TASK run on O interstitial near the amorphous La₂O₃/amorphous SiO₂ interface, 4.8 Å past interface 2 into the amorphous SiO₂, for q = 0 bound to 1 O + 1 Si, for q = -2 bound to 2 Si (remark: one site in one model; one charge is only metastable; includes a wider rearrangement of the stack; the defect moves or rebonds away from this site; not converged with the cell's size; its depth differs with its charge; the same calculation in HSE06 missed its lab check) finished: Fermi level above the amorphous La₂O₃ VBM at which charge states 0 and -2 have equal formation energy = -0.14 eV, Fermi level above the amorphous La₂O₃ VBM at which charge states -1 and -2 have equal formation energy = -1.25 eV
DFT-HSE06 run on O on N's site with added H near the interface of Al2SiO5 on GaN(0001), 4.1 Å into the GaN from interface 1, the Ga face, (0001), of GaN against Al2SiO5 (remark: one site in one model) finished: total spin magnetic moment (q = 0) = 0.00 μB
rev-vdW-DF2 run on Mo((CH₃)₃CN)2(NH₃)(ads) → Mo((CH₃)₃CN)2(NH₂)(ads) + H(ads) on the Mo/N-terminated β-Mo₂N(001) surface (remark: this method missed its lab check; the program warned about an electronic state) finished: forward barrier E_a,fwd, referenced to the adsorbed reactant = 0.89 eV
DFT-HSE06 run on a Si vacancy near the interface of SiO2 on Si0.75Ge0.25(001) strained to Si, 3.5 Å into the Si0.75Ge0.25 from interface 1, at a site bonded to 1 Ge + 3 Si, Fermi level at the VBM of Si0.75Ge0.25, against Si (remark: one site in one model; a nearby site is lower; a lower state of another sort isn't counted; includes a wider rearrangement of the stack; not converged with the cell's size; not checked against measurements) finished: defect formation energy in charge state -1 = 4.37 eV
r²SCAN on HSE06 geometries run on wurtzite AlN in P63mc, Hf on Al's site, charge -1, spin 1, about Cs symmetry, nucleus: Al with 4 N at 1.84 to 1.91 Å, 5.25 Å from the atom with the most spin (remark: the ground state is unsure) finished: e²qQ/h of ²⁷Al = -3.10 MHz, Voronoi atomic spin population ρ = 0.020 electrons
rev-vdW-DF2//r²SCAN+rVV10 run on H-covered InN(000-1), reaction Al(CH3)3(g) + H* → Al(CH3)2* + CH4(g) (exchange with a surface group; the molecule's C atom bonds to the surface group's H atom, and the rest of the molecule stays on the surface) at a surface N atom, H on three top atoms in four, 1.30 nm² cell (remark: not checked against measurements) finished: adsorption energy prior to reaction, negative for binding = -2.11 eV, energy of reaction between isolated reactants and isolated products = -1.12 eV, reaction energy to the adsorbed product state, referenced to the separated reactants, before desorption = -1.29 eV, E_des of the gaseous product = 0.17 eV
DFT-r2SCAN run on Rh at the Σ5 symmetric tilt grain boundary with [001] tilt axis and (210) GB plane in bcc Mo, solute on the most highly compressed Mo site, 0.89 nm² of boundary per solute atom (remark: this method missed its lab check) finished: segregation energy relative to a substitutional site in bulk Mo (negative = favorable segregation) = -0.90 eV
LAK on r²SCAN geometries run on am-InGaZnO₄, O atom (of those within 4 Å) whose 1s level changes most at interstitial H (charge -1) (remark: such values missed their lab check; a learned potential made the glass; some sites aren't minima in HSE06; some sites include a lasting rearrangement of the glass; most sites probably have a lower form) finished: ¹⁷O C_Q magnitude (mean of the 4 sites with 1 In and 2 Ga neighbors) = 4.63 MHz, ⟨abs(C_Q)⟩ of ¹⁷O over 5 sites bonded to 1 In, 1 Ga and 1 Zn = 4.15 MHz
r²SCAN ΔSCF run on amorphous indium zinc oxide with an atomic In:Zn ratio of 1:2, Zn atom (with a share of the trapped electrons; neighbours O at 1.97, 1.97 and 2.22 Å; nearest metal Zn at 2.36 Å; 2.2 Å from the defect) at interstitial H (charge -1; as a hydroxyl; nearest metals Zn at 2.2 Å, Zn at 2.5 Å, Zn at 2.6 Å, In at 2.8 Å and In at 2.9 Å) (remark: not checked against measurements; a learned potential made the glass; it may ionize in a larger cell; metals trap two of the electrons, and in HSE06 such forms are almost never as stable as charge +1; without the cell's charged background, about 0.2 eV higher per unit of positive charge) finished: Zn 2p BE shift vs. mean Zn BE of the defect-free film = -0.50 eV
DFT-PBEsol run on α-cristobalite SiO2(101) with 4.9 single silanols per nm², band of the symmetric C-H stretch of CH3 bonded to Si (2 modes per cell) at the reacting site after the step O-H* + SiMe3(NEt2) → O-SiMe2(NEt2)* + CH4, 1.6 nm² cell (remark: such values missed their lab check in r2SCAN+rVV10; the product may have lower forms) finished: intensity-weighted band center in the harmonic approximation = 2952 cm⁻¹
DFT-r2SCAN run on CdSe in P6₃mc, wurtzite, (10-10)[-12-10] shear, all other stress components relaxed (remark: on a k-mesh that may miss the band edges) finished: calculated E_g at 0% strain in shear = 1.09 eV, calculated E_g at 1.4% strain in shear = 1.07 eV, calculated E_g at 3.5% strain in shear = 1.03 eV, calculated E_g at 7% strain in shear = 0.96 eV, calculated E_g at 10.5% strain in shear = 0.91 eV, calculated E_g at 14% strain in shear = 0.87 eV
transition-state theory on r²SCAN+rVV10 run on single silver atom on the TiN(111) surface capped by a full NH monolayer at the lattice sites of the next nitrogen layer (remark: this method missed its lab check on barriers; an idealized termination; only a scale, as the barrier is under 3 kT) finished: per-path rate constant for hopping in the lowest-barrier direction at 25 °C = 2.2e+11 s⁻¹, per-path rate constant for hopping in the lowest-barrier direction at 100 °C = 2.7e+11 s⁻¹, per-path rate constant for hopping in the lowest-barrier direction at 250 °C = 3.5e+11 s⁻¹, per-path rate constant for hopping in the lowest-barrier direction at 400 °C = 4e+11 s⁻¹
DFT-r2SCAN run on a-InGaZnO (In:Ga:Zn = 5:1:6), In atom (bonded to 5 O at 2.10 to 2.21 Å), quenched sample no. 7, free of defects (remark: such values missed their lab check, which had only other elements; a learned potential made the glass) finished: ¹¹⁵In C_Q = 130 MHz, η_Q = 0.43
DFT-PBEsol run on wurtzite-type GaN with calcium substituted on 16.7% and titanium on 16.7% of the cation sites, (0001) film biaxially strained by 0%, one Ga₃₂Ca₈Ti₈N₄₈ SQS, P reversal in 48 f.u., lowest path found, path unconstrained (remark: not checked against measurements) finished: activation barrier for ferroelectric switching = 66.8 meV per formula unit
r²SCAN on r²SCAN+rVV10 geometries run on HfAl₂O₅ in non-crystalline form, one Kr atom (remark: not checked against measurements; a learned potential made the glass; in some cells counted from a lower form of the glass) finished: ΔE_sol (free gas → lowest-energy site, negative if exothermic, median over 5 cells) = 2.12 eV
DFT-r2SCAN run on Mn substituting for Ti at the coincidence interface of C54 TiSi2(001) with Si-terminated 3C-SiC(111), one solute atom per 0.59 nm², matched at 3:7 surface cells, rotated by 10.7°, SiC strained by 1.6% and 1%, with a the shortest axis and c the longest (remark: this method missed its lab check; an idealized interface, with no sites tried inside the SiC; includes a transfer of charge that parted faces wouldn't have) finished: effect of solute on work of separation, per solute atom, Rice-Wang (positive = cohesion-enhancing, negative = embrittling), SiC-side fracture surface carrying the solute = 0.97 eV, change in Griffith work of interfacial separation due to the solute, per unit area, solute on the SiC free surface after cleavage = 0.26 J m⁻²
LAK with a full core hole on r²SCAN geometries run on amorphous gallium zinc oxide with an atomic Ga:Zn ratio of 2:1, O atom (neighbours Zn at 1.96 Å (which has 5 O), Zn at 1.98 Å (5 O), Ga at 2.00 Å (4 O), Zn at 2.02 Å (4 O)), pristine structure from quench run 2, 1 eV line broadening, absolute energy scale set by the measured peak of ZnO (remark: not checked against measurements; a learned potential made the glass) finished: peak absorption cross section at the oxygen K edge (1st peak out of 3) = 0.87 Mb, O K-edge XAS intensity at the top of peak 2 of 3 (as a cross section) = 0.83 Mb, O K-edge NEXAFS cross section at the 3rd of 3 maxima = 0.39 Mb
DFT-HSE06 run on tetragonal SrTiO₃, rhodium substitutional on titanium (Rh_Ti), charge +1, spin 1, about C1 symmetry, nucleus: O with 1 Rh at 1.95 Å, 1 Ti at 2.02 Å and 3 Sr at 2.69 to 2.77 Å, 1.95 Å from the atom with the most spin, mean of 2 alike (remark: some of the distortion may be the host's own) finished: p-projected spin magnetization within the atom's PAW sphere = 0.035 electrons
PBEsol on HSE06 geometries run on zinc-blende Si₀.₅Ge₀.₅, manganese interstitial (Mnᵢ), an ordered alloy, charge +2, spin 5/2, about Td symmetry, nucleus: Mn with 4 Si at 2.51 to 2.52 Å and 6 Ge at 2.83 Å, part of the defect and with the most spin (remark: not checked against measurements) finished: manganese-55 quadrupolar coupling constant = 0.00 MHz
HSE06 on r²SCAN geometries run on a-InGaZnO (In:Ga:Zn = 4:2:3), O atom (bonded to 2 In and 1 Zn; 3.86 Å from the defect) at an O vacancy (charge 0; the missing O was bonded to 1 In, 1 Ga and 2 Zn; nearest metals Ga at 1.5 Å, Zn at 1.7 Å, Zn at 2.1 Å, In at 2.4 Å and Zn at 3.4 Å) (remark: such values missed their lab check; a learned potential made the glass) finished: ¹⁷O quadrupolar coupling constant C_Q = 6.11 MHz
r²SCAN with half a core hole run on amorphous gallium zinc oxide with an atomic Ga:Zn ratio of 5:1, O atom (of a hydroxyl; neighbours Ga at 1.89 Å (which has 4 O), Zn at 2.02 Å (4 O), Zn at 2.20 Å (5 O); H at 1.007 Å; 1.01 Å from the defect) at interstitial H (charge +1; as a hydroxyl; nearest metals Ga at 2.4 Å, Zn at 2.5 Å, Zn at 2.5 Å, Ga at 2.6 Å and Ga at 2.8 Å), 1 eV broadening, energies calibrated against the measured ZnO peak (remark: not checked against measurements; a learned potential made the glass) finished: peak absorption cross section at the oxygen K edge (1st peak out of 3) = 0.76 Mb, O K-edge XAS intensity at the top of peak 2 of 3 (as a cross section) = 1.23 Mb, O K-edge NEXAFS cross section at the 3rd of 3 maxima = 1.66 Mb
PBE0-D3(BJ)//ωB97X-D3(BJ) run on gas-phase formation of MoO₂ClF and TiCl₃F from MoO₂F₂ and TiCl₄ via ligand exchange (remark: not checked against measurements; DFT didn't confirm the whole path; a lower saddle may exist) finished: 298 K enthalpy of the transition structure for elementary step 2 of 2 on the singlet PES relative to infinitely separated reactants = -14.6 kJ mol⁻¹
r²SCAN+rVV10 run on a free-standing (110) film of 6 cation layers cut from rutile (P42/mnm) SnO2, 2×1 cell, bare, doped with 1 Ge for Sn per 43 Å² cell, dopants in the second cation layer (remark: not checked against measurements) finished: ECN_av(Ge) = 6.0, mean distance from Ge to its bonded neighbours = 1.939 Å, average net Bader charge per Ge atom = 2.53 e, mean bond-vector change far from the dopant atoms = 0.01 Å
r²SCAN on r²SCAN+rVV10 geometries run on hydroxylated monoclinic HfO₂ (001) facet with 7.6 μ-OH groups per nm², reacted Sn(NMe2)4 (turned into C8H25N4Sn (with H from the slab, on Hf and O)), at a coverage of 0.95/nm² (remark: other products may be lower) finished: adsorbate-induced vacuum level shift relative to the adsorbate-free surface = -0.89 eV